At the DFT (r2SCAN) level, MgCd2HgTe4 (space group I-42m) shows a computed widest gap near the Fermi level of 1.194 eV and a computed gap between filled and empty levels of 1.194 eV.
According to r²SCAN+SOC, the (11-20) surface of Zr2S (space group P-3m1) (10.6 Å film) has a density of states within about 0.2 eV of the Fermi level of 0.727 states/eV per atom.
At the DFT (PBEsol) level, Nb(Si) in CsCl-type ruthenium monosilicide (space group Pm-3m, No. 221) (1 in every 16 substituted) (remark: doubtful) shows a substitution energy of 1.4 eV.
According to DFT (r2SCAN), a (11-20)-oriented AlCuPt surface (space group P-3m1, No. 164) (8.5 Å thick layer) (remark: doubtful) has a work function of 5.0 eV.
At the DFT (PBEsol) level, ordered LaGa0.5Al2.5 (space group Amm2, No. 38) shows a density of states within about 0.4 eV of the Fermi level of 0.349 states/eV per atom.
According to DFT (r2SCAN), Cd(Mg) (next to 2 Bi and 10 Mg) in BiMnMg14 (space group P-6m2, No. 187) (1 in every 42 substituted) has a density of states within about 0.4 eV of the Fermi level of 0.427 states/eV per atom, a spin polarisation near the Fermi level of -18.58 %, a net spin moment of the cell of 12.21 μB and a largest spin moment on one atom of 4.384 μB.
According to MACE-MPA-0 (machine-learned potential), neutral Cr(Al) (next to 11 Al and 1 Cr) in Al8Cr (space group I4/mmm, No. 139) (27-atom supercell, Cr-rich conditions) has a formation energy of -0.2 eV.
At the r²SCAN+rVV10 level, neutral P(i) in Cu2MgCaP2 (space group P-3m1, No. 164) (cell size N_atoms = 24) shows a density of states within about 0.4 eV of the Fermi level of 0.245 states/eV per atom.